First-principles data

r²SCAN+rVV10 run on ScSnSbS5 (No. 11) finished: density = 3.90 g/cc, energy above the lowest-energy combination of other phases = 23 meV/atom, atomisation energy per atom = 4.20 eV/atom
DFT (r2SCAN) run on Sr2AlSbO5 (No. 7) finished: density = 4.66 g/cc, energy above the lowest-energy combination of other phases = 35 meV/atom, atomisation energy per atom = 5.41 eV/atom
r²SCAN+U run on Al4Ti3O12 (No. 160), no spin finished: density = 3.82 g/cc
DFT (r2SCAN) run on Cu5Si3 (P-3) finished: density = 6.17 g/cc, energy above the lowest-energy combination of other phases = 38 meV/atom, atomisation energy per atom = 4.21 eV/atom, DOS at E_F = 0.17 per eV per atom
DFT (r2SCAN) run on SrNbVO6 (No. 18) finished: density = 4.38 g/cc, energy above the lowest-energy combination of other phases = 1 meV/atom, atomisation energy per atom = 6.31 eV/atom
DFT (r2SCAN) run on Ba3H5 (No. 193) finished: density = 4.37 g/cc, energy above the lowest-energy combination of other phases = 32 meV/atom, atomisation energy per atom = 2.79 eV/atom, DOS at E_F = 0.18 per eV per atom
DFT (r2SCAN) run on W4Al (No. 166) finished: density = 16.18 g/cc, atomisation energy per atom = 7.10 eV/atom, DOS at E_F = 0.448 per eV per atom
r²SCAN+rVV10 run on Ca2SnS4 (Fddd) finished: density = 2.94 g/cc, atomisation energy per atom = 4.44 eV/atom; vs expt.: Ca2SnS4 (orthorhombic, Pnma): density = 2.9256 g/cm³ (calculated from X-ray cell)
DFT (r2SCAN) run on Ti8Si (No. 164) finished: density = 4.61 g/cc, energy above the lowest-energy combination of other phases = 53 meV/atom, atomisation energy per atom = 4.87 eV/atom, DOS at E_F = 0.56 per eV per atom
DFT (r2SCAN) run on Cu2SiO3 (No. 19) finished: density = 3.68 g/cc, energy above the lowest-energy combination of other phases = 149 meV/atom, atomisation energy per atom = 5.11 eV/atom
r²SCAN+rVV10 run on HgInTe2 (No. 166) finished: density = 8.31 g/cc, energy above the lowest-energy combination of other phases = 36 meV/atom, atomisation energy per atom = 2.39 eV/atom, DOS at E_F = 0.19 per eV per atom
DFT (r2SCAN) run on Ca3Fe4Sn12Sb (No. 40) finished: density = 6.74 g/cc, atomisation energy per atom = 3.43 eV/atom, DOS at E_F = 0.449 per eV per atom
r²SCAN+rVV10 run on Zr2SnS6 (C2/m) finished: density = 3.94 g/cc, energy above the lowest-energy combination of other phases = 38 meV/atom, atomisation energy per atom = 5.10 eV/atom
r²SCAN+U run on CuVF4 (P-1) finished: density = 4.07 g/cc, energy above the lowest-energy combination of other phases = 46 meV/atom
r²SCAN+U run on NiAl2O5 (No. 2) finished: density = 4.24 g/cc, energy above the lowest-energy combination of other phases = 118 meV/atom
DFT (r2SCAN) run on La2NiCuAl6 (No. 109) finished: density = 4.80 g/cc, atomisation energy per atom = 4.34 eV/atom, DOS at E_F = 0.386 per eV per atom
r²SCAN+rVV10 run on Mg5N2Te2 (No. 74) finished: density = 4.10 g/cc, atomisation energy per atom = 3.50 eV/atom
DFT (r2SCAN) run on Sr2AlGeRu2O10 (No. 13) finished: density = 5.20 g/cc, energy above the lowest-energy combination of other phases = 33 meV/atom, atomisation energy per atom = 5.44 eV/atom
rev-vdW-DF2 run on tin sesquiselenide (No. 166) finished: density = 6.04 g/cc, energy above the lowest-energy combination of other phases = 1 meV/atom, DOS at E_F = 0.40 per eV per atom
r²SCAN+rVV10 run on Y2TiO3(O2)2 (No. 71) finished: density = 4.54 g/cc, energy above the lowest-energy combination of other phases = 228 meV/atom, atomisation energy per atom = 6.17 eV/atom
r²SCAN+rVV10 run on Ga8O5(BO4)(BO3)3 (No. 8) finished: density = 4.39 g/cc, energy above the lowest-energy combination of other phases = 54 meV/atom, atomisation energy per atom = 5.62 eV/atom
DFT (r2SCAN) run on Co3In (P21/m) finished: density = 8.42 g/cc, energy above the lowest-energy combination of other phases = 123 meV/atom, atomisation energy per atom = 4.03 eV/atom, DOS at E_F = 0.74 per eV per atom
r²SCAN+rVV10 run on Ag2Cu2O2(SeO3) (No. 2) finished: density = 6.27 g/cc, energy above the lowest-energy combination of other phases = 53 meV/atom, atomisation energy per atom = 3.78 eV/atom
DFT (r2SCAN) run on SrZnO (No. 129) finished: density = 5.70 g/cc, energy above the lowest-energy combination of other phases = 53 meV/atom, atomisation energy per atom = 3.98 eV/atom, DOS at E_F = 0.10 per eV per atom
r²SCAN+U run on TiGeO2 (No. 25) finished: density = 4.44 g/cc, energy above the lowest-energy combination of other phases = 209 meV/atom, DOS at E_F = 0.03 per eV per atom
DFT (r2SCAN) run on V2NiH6 (No. 8) finished: density = 4.77 g/cc, energy above the lowest-energy combination of other phases = 38 meV/atom, atomisation energy per atom = 3.27 eV/atom, DOS at E_F = 0.17 per eV per atom
DFT (r2SCAN) run on Be4SiC3 (No. 119) finished: density = 2.73 g/cc, energy above the lowest-energy combination of other phases = 131 meV/atom, atomisation energy per atom = 5.50 eV/atom
r²SCAN+rVV10 run on In4As2Se3 (No. 9) finished: density = 5.47 g/cc, energy above the lowest-energy combination of other phases = 3 meV/atom, atomisation energy per atom = 3.29 eV/atom
DFT (r2SCAN) run on ErHfZnSi2 (Pmmn) finished: density = 8.66 g/cc, energy above the lowest-energy combination of other phases = 54 meV/atom, DOS at E_F = 0.36 per eV per atom
DFT (r2SCAN) run on ZrSnGe2 (No. 194) finished: density = 6.19 g/cc, energy above the lowest-energy combination of other phases = 301 meV/atom, atomisation energy per atom = 4.35 eV/atom, DOS at E_F = 0.13 per eV per atom
DFT (r2SCAN) run on Th2O2S (No. 164) finished: density = 9.46 g/cc, energy above the lowest-energy combination of other phases = 94 meV/atom, atomisation energy per atom = 7.34 eV/atom, DOS at E_F = 0.13 per eV per atom
DFT (r2SCAN) run on ReCoCu2AuGe (C2/m) finished: density = 12.94 g/cc, energy above the lowest-energy combination of other phases = 83 meV/atom, atomisation energy per atom = 4.53 eV/atom, DOS at E_F = 0.43 per eV per atom